cubic perovskite BaTiO3 by r2SCAN+D3(BJ)-ATM -> formation energy -3.45 eV/atom [experiment: BaTiO3 (P4mm): formation enthalpy -1659.8 kJ/mol (298 K)]
W2Au (C2/m) by r2SCAN+rVV10 -> volume 16.2 Å³/atom